Simulation summary

Compound	System	Functional	Shortest bond from adsorbate Hf to surface C [Å]
Hf(NMe2)4 adsorbed on bare TaC(100)	coverage 0.78 per nm², intact	rev-vdW-DF2	2.37